Calculations on the (30-31) surface of NbPd3 (P63/mmc) with DFT (PBEsol) yield a surface energy σ of 2.2 J/m2.